DFT results

According to rev-vdW-DF2, Br2(ads) on clean Ru(0001) (coverage 0.99 per nm², reacted: split into 2 × Br (on Ru), 1 Br-Br bond opened) has a shortest bond from adsorbate Br to surface Ru of 2.60 Å.